## Ag2HgSnSeS3 (space group Cm, #8)
r2SCAN+rVV10 results
net magnetization: 0.00 μB/atom

## AgCu2AsS4 (space group I-42m, #121)
DFT (r2SCAN) results
net magnetization: 0.00 μB/atom

## Ba2ZnWO6 (space group Fm-3m, #225)
r2SCAN+rVV10 results
net magnetization: 0.00 μB/atom

## Ir3Ga5 (space group P-4n2, #118)
DFT (r2SCAN) results
net magnetization: 0.00 μB/atom

## RbGeS2 (space group Pnma)
DFT (r2SCAN) results
net magnetization: 0.00 μB/atom

## KLi3Fe(C2O4)3 (space group R-3c, #167)
r2SCAN+U results
remark: the magnetic order is undecided
net magnetization: 0.17 μB/atom

## SrInAlTe4 (space group P4/nbm, #125)
DFT (r2SCAN) results
net magnetization: 0.00 μB/atom

## Mg2ZrIr3 (space group P-3m1, #164)
DFT (r2SCAN) results
net magnetization: 0.00 μB/atom

## tetragonal scheelite BiVO4
hybrid DFT (HSE06) results
net magnetization: 0.00 μB/atom

## PbSO3 (space group Pnma, #62)
DFT (r2SCAN) results
net magnetization: 0.00 μB/atom

## UPt2Ga (space group Pnma)
DFT (r2SCAN) results
remark: the magnetic order is undecided
net magnetization: 0.62 μB/atom

## Sc5HfC4 (space group C2/m, #12)
r2SCAN+rVV10 results
net magnetization: 0.11 μB/atom